DFT results

formula & space group & case & theory & remark & result \\
\hline
Ga$_3$AlN$_3$P & Pm, no. 6 & Si incorporated on the N sublattice (site 1 of 3), 1 in every 12 substituted & DFT (PBEsol) & doubtful: the moment doesn't fit the electron count, so bands are partly filled on this k-mesh & net spin moment of the cell 0.704 μB; largest spin moment on one atom 0.117 μB \\
Ag2HgSiSSe3 & Cm & Br substituting for S, 1 in 4 & SCAN+rVV10 & doubtful: it includes the strain energy of another functional's geometry & substitution energy 0.53 eV \\
Ba$_2$Sr$_7$ & P$\bar{3}$m1, no. 164 & neutral native Ba interstitial, supercell of 36 atoms, under barium-rich conditions & r2SCAN meta-GGA & - & formation energy 1.31 eV \\
MgHg$_2$S$_3$(010) surface & Imm2, no. 44 & 6.1-Å-thick slab & HSE06 hybrid DFT & - & surface energy 0.26 J/m² \\